reaction IrCp(CO)2* → IrCp(CO)* + CO* on Ir(111) precovered with 5.6 NH per nm², 1.61 nm² cell by r²SCAN+rVV10//rev-vdW-DF2 (remark: the same calculation in rev-vdW-DF2 missed its lab check on clean surfaces' barriers; the layer rearranges into a lower form than its reference; the layer has a lower arrangement that the search missed; counts from the reactant's rearranged layer; the top may be too high, as its layer is in a higher form than the reactant's; the search may have missed a lower arrangement of the layer) -> reaction barrier measured from the adsorbed reactant 0.62 eV
polar orthorhombic HfO2 (No. 29), Hf-site W, charge -3, spin 1/2, about C1 symmetry, nucleus: Hf with 7 O at 2.03 to 2.28 Å, 3.04 Å from the atom with the most spin by DD-PBE0 on HSE06 geometries (remark: hardly checked against measurements for such a metal; the electron may be partly the host's own; the isotropic part lacks core polarization) -> isotropic hyperfine coupling constant of ¹⁷⁷Hf -10.8 MHz, ¹⁷⁷Hf anisotropic hyperfine parameter b (A∥ = a + 2b) 0.88 MHz
clean (111) surface of copper, C atom (bonded to O and Co; one of 2 alike) of intact adsorbed dicobalt hexacarbonyl tert-butylacetylene, coverage 0.67 per nm² by RPBE ΔSCF on r²SCAN+rVV10 geometries (remark: not checked against measurements; partly dissociated, with a bond stretched by over 18%) -> core-level C 1s binding-energy shift (relative to C bonded to O and Co in gaseous CCTBA, a mean over 6 such atoms, after adding the adsorbate-free surface's work function) -2.34 eV
alpha-Al2O3, Al-site Hf paired with O-site N, charge +1, spin 1/2, about C1 symmetry, nucleus: N with 3 Al at 1.91 to 2.06 Å and 1 Hf at 2.16 Å, part of the defect and with the most spin by hybrid DFT (HSE06) -> Np↑ − Np↓ in the atom's PAW sphere 0.523 electrons
cubic Ag (No. 225), rhenium replacing silver at the pure edge (1/2)⟨110⟩ dislocation, Burgers vector 1/2⟨110⟩, line along ⟨112⟩, glide plane (111), one defect per 9.9 Å of line by DFT-PBEsol -> shortest interatomic distance to Re in the bulk crystal 2.83 angstrom, Löwdin charge of Re in the bulk -0.42 e
amorphous oxide with a metal composition of In:Ga:Zn = 1:3:6, O atom (bonded to 1 In, 2 Ga and 1 Zn; 4.00 Å from the defect) at an O vacancy holding two H (charge +2; as one H on metal and a hydroxyl; the missing O was bonded to 3 In and 1 Zn; nearest metals In at 2.2 Å, In at 2.4 Å, Zn at 2.5 Å, In at 3.1 Å and In at 3.2 Å) by HSE06 on r²SCAN geometries (remark: such values missed their lab check; a learned potential made the glass) -> nuclear quadrupole coupling constant C_Q of ¹⁷O -1.34 MHz
amorphous Ga-Zn-O with Ga:Zn = 1:2, Zn atom (bonded to 5 O; 3.58 Å from the defect) at an O vacancy (charge +2; the missing O was bonded to 1 Ga and 2 Zn; nearest metals Zn at 1.8 Å, Ga at 1.9 Å, Zn at 2.2 Å, Ga at 3.1 Å and Zn at 3.4 Å) by LAK on r²SCAN geometries (remark: such values missed their lab check; a learned potential made the glass; includes a lasting rearrangement of the glass) -> ⁶⁷Zn C_Q 11.6 MHz
CuAl2 (I4/mcm), free-standing 1.1 nm thick (100) film, 11 atomic layers, both faces Al-terminated and cut 1.09 Å above the next Al layer, with 3.5 N atoms/nm² adsorbed in an ordered layer on the top face, 300 K, current along [001] by PBEsol on rescaled r²SCAN geometries (remark: not checked against measurements; partly reconstructed from the ideal cut) -> ballistic-limit G/W 9.23 G₀/nm, specific ballistic conductance Gb/A 0.649 ×10¹⁵ S/m², per-area ballistic conductance ratio (G/A)/(G/A)_bulk 0.568, fraction of bulk conductivity at the same constant scattering time 0.299, ballistic conductance ratio G/G_clean (same crystallographic direction) 0.641
(100)-oriented Si0.5Ge0.5 with a bare surface (tilted dimers, p(2×2) superstructure), surface Ge atom (bonded to 3 Si, and to Pt of the adsorbate; 0.6 Å below the adsorbate-free surface's top heavy atom) beside reacted Pt(MeCp)Me3 (split into C8H13Pt (on Ge and Si) and CH3 (on Si)), coverage 0.82 per nm² by HSE06 ΔSCF on r²SCAN+rVV10 geometries (remark: its lab check passed, but had no case like this; one random arrangement of the alloy; a 3p hole stands in for the 3d one; other products may be lower) -> EB(Ge 3d5/2) (adsorbate-free surface E_vac = 0, calibrated to one experimental line) 34.57 eV, Ge 3d5/2 CLS relative to the substrate component 0.63 eV
amorphous In-Zn oxide (In:Zn = 1:5), Zn atom (bonded to 4 O; 3.21 Å from the defect) at interstitial H (charge -1; as a hydroxyl; nearest metals Zn at 2.5 Å, Zn at 2.5 Å, Zn at 2.6 Å, Zn at 2.7 Å and In at 2.9 Å) by DFT (r2SCAN) (remark: such values missed their lab check; a learned potential made the glass; it may ionize in a larger cell; metals trap two of the electrons, and in HSE06 such forms are almost never as stable as charge +1; includes a lasting rearrangement of the glass) -> ⁶⁷Zn C_Q 7.9 MHz, asymmetry parameter η of the electric field gradient tensor 0.86
aqueous-phase hydrolysis of the Cd-S linkage by H3O⁺ in the Cd(OH)(H2O)2-SH cluster representing CdS, 3 further explicit waters, etchant at 1 mol/L, hydrolysis by PBE0-D3(BJ)/SMD//B3LYP-D4 (remark: this method missed its lab check; the metal has fewer neighbors than in many solids, so may react far more easily than its film; the metal may hold too few waters; ωB97M-V's barriers on metals are below measured ones) -> Gibbs free energy barrier at 25 °C (largest rise from the reactants or any preceding minimum) 56.8 kJ mol⁻¹, log10 of the Eyring rate constant per bond (s⁻¹) at 25 °C and 1 M etchant 2.8
reaction iPr-dad* → CH3CH(CH3)NCHCHNC(CH3)CH3* + H* on Ni/Si-terminated NiSi(010) (axes b < a < c), iPr-dad: 1,4-diisopropyl-1,4-diazabutadiene by optB88-vdW//rev-vdW-DF2 (remark: not checked against measurements) -> ΔrE for separately adsorbed species -0.14 eV